Simulation summary

Calculations on B in Si(001) at +3% strain under As at Δμ = −0.34 eV with r²SCAN yield a clearing potential of -0.908 eV, a mean surface stress of 2.01 N/m, a distance to a phase boundary of 0.51 eV and a segregation energy of -0.158 eV.